Computed values

With binary-encounter-Bethe (BEB) theory on Hartree-Fock orbitals with an ωB97M-V threshold, we obtain for gaseous CH2FCHF2 (name: 1,1,2-trifluoroethane) (remark: not checked against measurements; its ionization threshold is unsure) a position of the maximum in the electron ionisation cross-section of 111 eV. With ωB97M-V//r2SCAN+rVV10, we obtain for the reaction ZrBr* + F* + HBr(g) → ZrBr2* + HF(g) at a top Zr atom (originally bonded to already come out onto the surface, 6.4 Å from its site, and has 6 F) on fluorinated monoclinic ZrO2(-111) surface at a F coverage of 18.0 nm⁻² (in a rebuilt form of the surface, 1.33 nm² cell) (remark: not checked against measurements; a state may be metastable; the surface has many rebuilt forms, and lower ones may exist; the surface is metastable, as it has a lower form) an energy change on ligand uptake of 0.26 eV. With r2SCAN ΔSCF on r2SCAN+rVV10 geometries, we obtain for a surface Mo atom (bonded to O and 10 Mo, and to F of the adsorbate; 1.1 Å below the adsorbate-free surface's top heavy atom) beside intact adsorbed BF3 on Mo(110)-(2×1)-O (θ = 1/2, 3-fold hollow sites) (coverage 0.89 per nm²) (remark: its lab check passed, but had no case like this) a Mo 3d5/2 core-level binding energy relative to E_F (calibrated against one experimental peak) of 228.11 eV, a ΔBE(Mo 3d5/2) vs. the substrate peak of 0.21 eV, an initial-state part of BE(Mo 3d5/2) − BE(substrate Mo 3d5/2) of 0.36 eV and a ΔBE_final(Mo 3d5/2) vs. substrate peak of -0.15 eV. Calculations on the point defect In_{Hf} in baddeleyite-type hafnium oxide with r2SCAN with HSE06 band edges + a polaron self-interaction correction (remark: a charge may not be stable; the host's gap may be too narrow; the carriers probably lie mostly on the host's atoms; this method missed its lab check) yield a donor level (+/0) above E_v of 0.70 eV, a donor level (+/0) below E_c of 4.99 eV, an acceptor level (0/−) above E_v of 0.85 eV and an acceptor level (0/−) below E_c of 4.83 eV. Calculations on the reaction Ru(tmm)(CO)3 → Ru(tmm)(CO)2* + CO (Ru(tmm)(CO)3 = tricarbonyl(trimethylenemethane)ruthenium) at a full inhibitor layer of acetylacetone (enol) (bound by Hacac + OH* → C5H7O2* + H2O; 3.6 per nm²) on a-Al2O3 with an OH site density of 7.2 sites/nm² (1.11 nm² cell, gas at 10 Pa) with transition-state theory on rev-vdW-DF2//r2SCAN+rVV10 (remark: not checked against measurements; a higher saddle may lie on the way; a surface atom is drawn up, over an unknown barrier; an unconfirmed saddle; one patch of a glass that a learned potential made; the slab has a lower form; with estimated vibrations) yield a log10 of the net rate per site in s⁻¹ at 150 °C, ignoring competing reactions of -28.1, a log10 of the net rate per site in s⁻¹ at 250 °C, ignoring competing reactions of -22.8 and a log10 of the net rate per site in s⁻¹ at 350 °C, ignoring competing reactions of -19.2. Calculations on the CH3CH(CH3)O adlayer on the Si-terminated C49-TiSi2(021) surface (a < c < b) (1.36 nm² cell) with r2SCAN+rVV10//rev-vdW-DF2 (remark: not checked against measurements; a forced packing, past saturation; may be far too high, as forms that rebuild the surface were set aside) yield a mean energy of formation per adspecies at a surface density of 7.4 nm⁻², relative to CH4(g), H2O(g) and H2(g) of 2.05 eV. With DFT-LDA, we obtain for Sc/Mo co-substituted anatase TiO2 with 2 Sc and 1 Mo on the Ti sublattice per 8 f.u. (lowest arrangement found, stress-free, space group Cm, the ideal anatase cell's axes a ≤ b) (remark: the same calculation in PBEsol on the r2SCAN+rVV10 structure missed its lab check) a high-frequency dielectric constant along a of 6.32, an ε^∞_bb of 6.17 and an ε_∞ (E ∥ c) of 5.80. Calculations on a Zn atom (bonded to 5 O at 1.91 to 2.16 Å) in low-density amorphous InGaZnO4 (5.53 g/cm³) (defect-free, quenched sample 3) with r2SCAN with semicore states (remark: such values missed their lab check; a learned potential made the glass) yield a nuclear quadrupole coupling constant C_Q of ⁶⁷Zn of -9.1 MHz.